Calculated properties

Formula; Symmetry; System; experiment; Functional; Remark; Result
C8H16N2O8S2; P-1; -; -; HSE06+D3; doubtful; hole mass (harmonic mean over directions) 7.700 m_e
Sr2PtH4; I4/mmm; -; -; r2SCAN; -; hole mass (harmonic mean over directions) 0.524 m_e
Ag2MgSiO4; #82; -; -; TASK; doubtful; hole mass (harmonic mean over directions) 2.436 m_e
CsCl-type CsBr; Pm-3m; -; -; PBEsol; doubtful; hole mass (harmonic mean over directions) 1.029 m_e
C10O10Re2; #15; -; -; vdW-DF2; doubtful; hole mass (harmonic mean over directions) 3.863 m_e
C4H12Br6O4Ta2; P-1; -; -; r2SCAN+D3(BJ); doubtful; hole mass (harmonic mean over directions) 5.615 m_e
InGa2Al3Sb6; #146; -; -; MS1; -; hole mass (harmonic mean over directions) 0.107 m_e
NaAu3HfTe4; #215; -; -; LDA; -; hole mass (harmonic mean over directions) 0.342 m_e
ramsdellite TiO2; Pnma; +3% uniaxial strain along [010]; unstrained TiO2 (anatase, I41/amd): hole mass 0.8 m_e; vdW-DF-cx; -; hole mass (harmonic mean over directions) 1.536 m_e
Li4Sn2S5O; Cm; -; -; mBJ; -; hole mass (harmonic mean over directions) 1.269 m_e
SnGe3Se3Te; #6; +1.2% biaxial strain in the (001) plane; -; r2SCAN; -; hole mass (harmonic mean over directions) 0.447 m_e
strontium orthoplumbate; #139; -; -; BEEF-vdW; -; "hole mass (harmonic mean over directions) 1.555 m_e; shear modulus (Hill average) 48.63 GPa; Young's modulus (Hill average) 123.2 GPa; elastic constant C11 160.2 GPa; elastic constant C12 31.18 GPa"
Sr3PbS4; #123; -; -; r2SCAN; -; "hole mass (harmonic mean over directions) 0.257 m_e; shear modulus (Hill average) 33.24 GPa; Young's modulus (Hill average) 82.69 GPa; elastic constant C11 97.46 GPa; elastic constant C12 45.28 GPa"
C4H4O2; P21; at 0.5 GPa; -; PBEsol+D3(BJ); doubtful; hole mass (harmonic mean over directions) 2.889 m_e
C16H12O2Se9; #2; -; -; PBEsol+D3(BJ); -; hole mass (harmonic mean over directions) 1.855 m_e
Si3CO8; #5; -; -; PBEsol+D3(BJ); doubtful; hole mass (harmonic mean over directions) 5.415 m_e
LiNaAl2Se4; #121; -; -; TASK; -; hole mass (harmonic mean over directions) 1.259 m_e
Li2Ti7Nb6O30; #143; -4.5% uniaxial strain along [1-100]; -; r2SCAN; doubtful; hole mass (harmonic mean over directions) 2.611 m_e
YGaO3; P4mm; -; -; LDA; doubtful; hole mass (harmonic mean over directions) 0.972 m_e
tetragonal strontium stannate; -; -2.4% uniaxial strain along [110]; -; PBEsol; doubtful; hole mass (harmonic mean over directions) 1.559 m_e
MnGeO4; C2/m; -; -; rVV10; -; "hole mass (harmonic mean over directions) 2.271 m_e; shear modulus (Hill average) 44.31 GPa; Young's modulus (Hill average) 111.0 GPa; largest spin moment on one atom 2.590 μB; Poisson's ratio (Hill average) 0.252"
YLuH2O2S2; #6; -; -; r2SCAN; -; "hole mass (harmonic mean over directions) 1.005 m_e; median energy of the optical transitions 7.253 eV"
MgB2GeN4; #121; -; -; LDA; -; hole mass (harmonic mean over directions) 0.700 m_e
Mg2LaTaO6; #148; -; -; PBEsol; doubtful; hole mass (harmonic mean over directions) 1.675 m_e
Li3NbS3Se; #160; -; -; mTASK; doubtful; hole mass (harmonic mean over directions) 2.546 m_e
SrHOF; #186; -; -; PBEsol; doubtful; hole mass (harmonic mean over directions) 6.436 m_e
cubic calcium metasilicate perovskite; #221; -2.25% biaxial strain in the (001) plane, other dimensions held; -; r2SCAN; -; "hole mass (harmonic mean over directions) 0.878 m_e; energy relative to the unstrained cell 18.33 meV/atom; mean in-plane stress, positive in tension -14.44 GPa"
Ca3Ga2O6; I4/mmm; -; -; r2SCAN; -; hole mass (harmonic mean over directions) 1.076 m_e
LuInCl6; C2/c; -; -; r2SCAN+D3(BJ); doubtful; hole mass (harmonic mean over directions) 1.474 m_e
NiHgC6N6; Fm-3m; -; -; SG4; -; "hole mass (harmonic mean over directions) 1.112 m_e; shear modulus (Hill average) 5.96 GPa; Young's modulus (Hill average) 17.16 GPa; elastic constant C11 61.04 GPa; elastic constant C12 40.81 GPa"
CSe; #62; at 1 GPa; -; rev-vdW-DF2; -; hole mass (harmonic mean over directions) 1.130 m_e
Li5PSe; #123; on the lattice of Li5PS; -; LDA; -; hole mass (harmonic mean over directions) 0.431 m_e